DFT results

compound & case & functional & remark & result \\
\hline
β phase of the c(4×4) reconstruction of clean AlAs(001) & reaction AsH3(g) → AsH2* + H* (dissociative adsorption) at the two atoms of one dimer (bare As and bare As), centrally placed dimer of its block, 1.28 nm² slab cell & r²SCAN+rVV10 & its k-points omit Γ, so the gap may be too wide & vacuum-referenced highest occupied level of the unreacted slab -5.33 eV; vacuum-referenced LUMO level of the slab prior to the reaction -4.15 eV \\
otherwise H-covered Si(110) & reaction Ga(CH3)2* + H* → GaCH3* + CH4(g) (elimination from an adsorbed fragment; the group's CH3 leaves with the other site's H) at two bonded surface atoms (Ge-Ga(CH3)2 and Ge-H), 1.25 nm² cell & r²SCAN+rVV10 & its k-points omit Γ, so the gap may be too wide & vacuum-referenced highest occupied level of the unreacted slab -5.06 eV; vacuum-referenced LUMO level of the slab prior to the reaction -3.03 eV; E$_{HOMO}$ (slab, vs. vacuum, after reaction, any gas product removed) -4.61 eV \\
α-cristobalite SiO$_2$(101) with a single-silanol surface concentration of 4.9 × 10¹⁴ cm⁻² & reaction Ge-O-H* + LaCp3 → Ge-O-La(C5H5)2* + CpH (next cycle's ligand exchange; following O-H* + GeCl4 → O-GeCl3* + HCl and then O-GeCl3* + H2O → O-GeCl2(OH)* + HCl and then O-GeCl2(OH)* + H2O → O-GeCl(OH)2* + HCl and then O-GeCl(OH)2* + H2O → O-Ge(OH)3* + HCl; the grafted Ge is bonded to one O of the surface), lateral cell size 1.63 nm² & r²SCAN+rVV10 & - & E$_{HOMO}$ (slab, vs. vacuum, after reaction, any gas product removed) -5.45 eV; lowest unoccupied eigenvalue of the final-state slab (E$_{vac}$ = 0, any gas-phase product removed) -1.55 eV; change in outward dipole moment per cell from the pre-reaction to the post-reaction surface (any gaseous product removed) 0.79 e Å \\
Si(100)-(2×1), with one F on each dimer atom & etch step (*Si)SiF3 + Br2(g) → *SiBr + SiBrF3(g) (Br2 breaking the last Si-Si back bond; once the site has reacted with 2 F2), 1.18 nm² cell & r²SCAN+rVV10 & its k-points omit Γ, so the gap may be too wide; may include the relief of strain in an etched pit & highest occupied eigenvalue of the reacted slab, referenced to the vacuum level, with no gas-phase products present -6.76 eV; lowest unoccupied eigenvalue of the reacted slab, referenced to the vacuum level, with no gas-phase products present -5.20 eV \\
β-Si3N4(0001) with 6.0 OH and 6.0 NH per nm² & etch step (*N)2Si(OH)2 + H2O(g) → (*N)Si(OH)3 + *NH (H2O breaking the Si-N back bond, with a neighbouring group of the surface as the proton's relay; once the site has reacted with 1 H2O; the site also has a dative bond to *NH2), 1.50 nm² cell & r²SCAN+rVV10 & one edge is a state of the slab's back; the surface is metastable, as it has a lower form & vacuum-aligned HOMO level of the starting slab -6.43 eV; E$_{LUMO}$ − E$_{vac}$ of the slab before reaction -1.81 eV \\
chlorinated α-Al$_2$O$_3$(0001) with surface densities of 5.1 nm⁻² terminal Cl and 5.1 nm⁻² bridging OH & reaction O-H* + AlCl3 → O-AlCl2* + HCl (first ligand exchange), lateral cell size 1.37 nm² & r²SCAN+rVV10 & - & vacuum-referenced highest occupied level of the unreacted slab -8.77 eV; vacuum-referenced LUMO level of the slab prior to the reaction -2.81 eV; E$_{HOMO}$ (slab, vs. vacuum, after reaction, any gas product removed) -8.03 eV; lowest unoccupied eigenvalue of the final-state slab (E$_{vac}$ = 0, any gas-phase product removed) -2.57 eV \\
amorphous InGaZnO4 with 6.9 OH per nm² & reaction O-H* + Sn(OMe)4 → O-Sn(OMe)3* + MeOH (first ligand exchange), 1.16 nm² cell & r²SCAN+rVV10 & one patch of a glass that a learned potential made & E$_{HOMO}$ (slab, vs. vacuum, after reaction, any gas product removed) -5.66 eV; lowest unoccupied eigenvalue of the final-state slab (E$_{vac}$ = 0, any gas-phase product removed) -3.83 eV; change in outward dipole moment per cell from the pre-reaction to the post-reaction surface (any gaseous product removed) 0.11 e Å \\
(10$\bar{1}$0) surface of GaN with one NH$_2$ group on each outermost gallium atom and one hydrogen atom on each outermost nitrogen atom & reaction N-GaCl2* + NH3 → N-GaCl(NH2)* + HCl (co-reactant's ligand exchange; following N-H* + GaCl3 → N-GaCl2* + HCl; the grafted Ga is bonded to one N and one NH2 of the surface), lateral cell size 0.99 nm² & r²SCAN+rVV10 & - & vacuum-referenced highest occupied level of the unreacted slab -5.79 eV; vacuum-referenced LUMO level of the slab prior to the reaction -3.22 eV; E$_{HOMO}$ (slab, vs. vacuum, after reaction, any gas product removed) -5.32 eV; lowest unoccupied eigenvalue of the final-state slab (E$_{vac}$ = 0, any gas-phase product removed) -2.76 eV \\
bare rutile SnO2(110) & etch step SOCl2(g) → Cl (on 1 Sn) + SOCl (on 1 O and 1 Sn) (SOCl2 breaking its S-Cl bond), 1.29 nm² cell & r²SCAN+rVV10 & sensitive to the slab's thickness & vacuum-aligned HOMO level of the starting slab -7.83 eV; E$_{LUMO}$ − E$_{vac}$ of the slab before reaction -6.43 eV; change in the slab's outward dipole per simulation cell from the unreacted surface to the products before desorption 0.04 e Å \\
Ge(111), with one H on each top Ge atom & etch step (*Ge)GeH2F → *GeF + GeH2(g) (GeH2 leaving), 1.25 nm² cell & r²SCAN+rVV10 & its k-points omit Γ, so the gap may be too wide & vacuum-aligned HOMO level of the starting slab -4.82 eV; E$_{LUMO}$ − E$_{vac}$ of the slab before reaction -3.33 eV; highest occupied eigenvalue of the reacted slab, referenced to the vacuum level, with no gas-phase products present -4.99 eV; lowest unoccupied eigenvalue of the reacted slab, referenced to the vacuum level, with no gas-phase products present -3.51 eV \\
4H-SiC(0001), with one H on each top Si atom & etch step (*C)3Si• + CH3F(g) → (*C)3SiF + CH3(g) (the dangling bond taking F from CH3F), 0.98 nm² cell & r²SCAN+rVV10 & on the hexagonally stacked one of this polytype's two terraces & vacuum-aligned HOMO level of the starting slab -5.37 eV; E$_{LUMO}$ − E$_{vac}$ of the slab before reaction -3.63 eV; outward dipole moment of the cell at the TS relative to the unreacted surface 0.36 e Å \\
clean Si(001)-2×1, strained by −1.5% in its plane & neutral As atom on Si's site, lateral cell size 2.29 nm² & r²SCAN+rVV10 & a carrier lies partly on the slab's underside; its k-points omit Γ, so the gap may be too wide & highest occupied level of the slab (with As in the sixth atomic layer, relative to vacuum) -4.84 eV; lowest unoccupied level of the slab (with As in the sixth atomic layer, relative to vacuum) -4.67 eV; highest occupied level of the slab (with As in the ninth atomic layer, relative to vacuum) -4.84 eV; lowest unoccupied level of the slab (with As in the ninth atomic layer, relative to vacuum) -4.70 eV \\
clean InP(110) surface & etch step HF(g) → F (on 1 In) + H (on 1 P) (HF splitting its H-F bond, starting over In and P), 1.47 nm² slab model & r²SCAN+rVV10 & its k-points omit Γ, so the gap may be too wide & vacuum-aligned HOMO level of the starting slab -5.66 eV; E$_{LUMO}$ − E$_{vac}$ of the slab before reaction -3.79 eV \\
YF$_3$(010) + 1 YF$_3$ unit & A = 1.66 nm² per surface cell & r²SCAN+rVV10 & - & HOMO level of the slab relative to vacuum -9.33 eV; CBM of the slab vs. vacuum -2.13 eV \\
clean InAs(110) surface & etch step *In + *AsH2 + HBr(g) → *In-Br + AsH3(g) (HBr turning AsH2 into AsH3; once the site has reacted with 2 HBr), 1.57 nm² slab model & r²SCAN+rVV10 & its k-points omit Γ, so the gap may be too wide & vacuum-aligned HOMO level of the starting slab -5.90 eV; E$_{LUMO}$ − E$_{vac}$ of the slab before reaction -4.20 eV; highest occupied eigenvalue of the reacted slab, referenced to the vacuum level, with no gas-phase products present -5.85 eV; lowest unoccupied eigenvalue of the reacted slab, referenced to the vacuum level, with no gas-phase products present -4.28 eV \\
bare GaP(110) & etch step *PH2 + *PH → *P + PH3(g) (PH3 forming from PH2 and a neighbouring PH; once the site has reacted with 3 HCl), 1.25 nm² cell & r²SCAN+rVV10 & its k-points omit Γ, so the gap may be too wide; the product's form varies between like surfaces & highest occupied eigenvalue of the reacted slab, referenced to the vacuum level, with no gas-phase products present -6.67 eV; lowest unoccupied eigenvalue of the reacted slab, referenced to the vacuum level, with no gas-phase products present -4.92 eV \\
H-saturated diamond(111) with every topmost C atom capped by one H & etch step (*C)3CH + HCl(g) → (*C)3CCl + H2(g) (HCl replacing H), 0.88 nm² slab model & r²SCAN+rVV10 & its k-points omit Γ, so the gap may be too wide & vacuum-aligned HOMO level of the starting slab -3.98 eV; E$_{LUMO}$ − E$_{vac}$ of the slab before reaction -0.59 eV; highest occupied eigenvalue of the reacted slab, referenced to the vacuum level, with no gas-phase products present -4.43 eV; lowest unoccupied eigenvalue of the reacted slab, referenced to the vacuum level, with no gas-phase products present -0.96 eV \\
monoclinic ZrO$_2$($\bar{1}$11) fluorinated to 18.0 F nm⁻² & etch step *ZrF4 + *O + HF(g) + HF(g) → *ZrF4-F + *O-H + HF(g) (HF splitting its H-F bond over ZrF4 and O, with a second HF as the proton's relay), before the step the site Zr has bonds of 1.97, 1.99 and 2.24 (to O) and 2.02, 2.07, 2.16 and 2.36 Å (to F), 1.33 nm² slab cell & r²SCAN+rVV10 & the surface is metastable, as it has a lower form & highest occupied eigenvalue of the reacted slab, referenced to the vacuum level, with no gas-phase products present -9.72 eV; lowest unoccupied eigenvalue of the reacted slab, referenced to the vacuum level, with no gas-phase products present -5.11 eV; change in outward dipole moment per cell after the reaction step and removal of any gaseous product, relative to the surface before the step -0.10 e Å \\
clean anatase TiO$_2$ (101) surface & reaction Sn(NMe2)4 → Sn(NMe2)3* + NMe2* (dissociative adsorption), lateral cell size 1.16 nm² & r²SCAN+rVV10 & - & vacuum-referenced highest occupied level of the unreacted slab -7.86 eV; vacuum-referenced LUMO level of the slab prior to the reaction -4.97 eV; change in the supercell's outward dipole moment upon forming the adsorbed products from the surface before the step 0.82 e Å \\
amorphous Si$_2$N$_2$O surface bearing 1.7 NH$_2$ groups, 3.4 OH groups and 3.4 NH groups per square nanometer & etch step (*N)(*O)2Si(NH2) + HF(g) → (*N)(*O)2SiF + NH3(g) (HF replacing NH2, with a neighbouring group of the surface as the proton's relay), reacting Si: initial d(Si-O) = 1.63, 1.64 Å, d(Si-N) = 1.71, 1.72 Å, 1.71 Å bond broken, 1.18 nm² supercell & r²SCAN+rVV10 & its edge-sharing tetrahedra may be unusually reactive; one patch of a glass that a learned potential made; one site of one small amorphous model; the surface is metastable, as it has a lower form & highest occupied eigenvalue of the reacted slab, referenced to the vacuum level, with no gas-phase products present -5.71 eV; lowest unoccupied eigenvalue of the reacted slab, referenced to the vacuum level, with no gas-phase products present -1.22 eV; change in outward dipole moment per cell after the reaction step and removal of any gaseous product, relative to the surface before the step -0.08 e Å \\
(10$\bar{1}$0) face of AlN, otherwise bare & reaction N2H4(g) + H* → N2H3* + H2(g) (exchange with a surface group; the molecule's H atom bonds to the surface group's H atom, and the rest of the molecule stays on the surface) at a surface Al atom, lateral cell size 1.23 nm² & r²SCAN+rVV10 & its k-points omit Γ, so the gap may be too wide & vacuum-referenced highest occupied level of the unreacted slab -5.87 eV; vacuum-referenced LUMO level of the slab prior to the reaction -2.54 eV; E$_{HOMO}$ (slab, vs. vacuum, after reaction, any gas product removed) -5.10 eV; lowest unoccupied eigenvalue of the final-state slab (E$_{vac}$ = 0, any gas-phase product removed) -2.08 eV \\
monoclinic HfO$_2$($\bar{1}$11) bearing 2.3 terminal OH and 2.3 bridging OH per nm² (hydroxylated) & reaction O-H* + Ge2H6 → O-GeH3* + GeH4 (first ligand exchange; GeH3 = germyl), lateral cell size 1.31 nm² & r²SCAN+rVV10 & - & vacuum-referenced highest occupied level of the unreacted slab -7.02 eV; vacuum-referenced LUMO level of the slab prior to the reaction -2.18 eV; E$_{HOMO}$ (slab, vs. vacuum, after reaction, any gas product removed) -6.76 eV; lowest unoccupied eigenvalue of the final-state slab (E$_{vac}$ = 0, any gas-phase product removed) -2.05 eV \\
clean GaSb(110) surface & etch step *SbH + HCl(g) → Cl (on 1 Ga) + *SbH-H (HCl splitting its H-Cl bond; once the site has reacted with 1 HCl), 1.58 nm² slab model & r²SCAN+rVV10 & its k-points omit Γ, so the gap may be too wide & vacuum-aligned HOMO level of the starting slab -5.32 eV; E$_{LUMO}$ − E$_{vac}$ of the slab before reaction -4.00 eV \\